Crystal  Case  Theory  Remark  Result
RuB2 on AlGaN2(10-10)  -  DFT-r2SCAN  -  interface energy 1.66 J/m²
amorphous Al0.6Zr0.4O1.7 in contact with GaN  -  dielectric-dependent PBE0  a learned potential made the glass  computed insulator gap 6.638 eV
I-42d ZnSnP2(100) on P-4m2 Si3Ge(110) [diamond structure (100)]  -  r2SCAN+rVV10  not checked against measurements  valence offset (film less substrate) -0.64 eV; conduction offset (film less substrate) 0.19 eV
film of Fm-3m MgO (100) on Pm-3m ScF3 (100)  -  r2SCAN+rVV10  -  work of separation 0.30 J/m²; shortest distance across 2.12 Å; interface dipole 0.46 eV
film of I4/mmm WSi2 (001) on Pmn21 Cu2HgSiS4 (110)  -  r2SCAN+rVV10  this method failed a lab check: work of separation  work of separation 1.22 J/m²
film of I4/mmm Pt2Si (112) on P21/c LaVO4 (010)  -  r2SCAN+rVV10  this method failed a lab check: work of separation  work of separation 0.94 J/m²
P63/mmc Hf(10-10) on Pm-3m Sr3BiN(110)  -  r2SCAN+rVV10 with HSE06 band edges  this method failed a lab check: a barrier's change between two metals on one substrate  electron barrier 0.66 eV
P-3m1 Ta2C(01-11) on C2/m SrBi2O4(100)  -  r2SCAN+rVV10  this method failed a lab check: work of separation  work of separation 1.39 J/m²
interfacial As occupying the Si site in the C54-TiSi2(111)/Si(001) contact  1.12×10¹⁴ per cm²  DFT-HSE06  an idealized interface; the same calculation in r2SCAN failed its lab check  electron barrier 0.50 eV; hole barrier 0.65 eV
crystalline IrV/amorphous HfSiO4, with 7 O/nm² at the interface  -  DFT-r2SCAN  a learned potential made the glass  work function of the parted electrode 5.679 eV; unrelaxed work of separation 1.756 J/m²
Pnma Ca2SiO4(100) on R-3m RbTbSe2(10-11)  -  r2SCAN+rVV10  -  work of separation 0.64 J/m²; shortest distance across 2.72 Å; interface dipole -0.13 eV
P63/mmc LiNbO2 (0001)/P63/m Ba4Ta2O9 (0001)  -  r2SCAN+rVV10 with HSE06 band edges  -  valence offset (film less substrate) 3.27 eV; conduction offset (film less substrate) 0.03 eV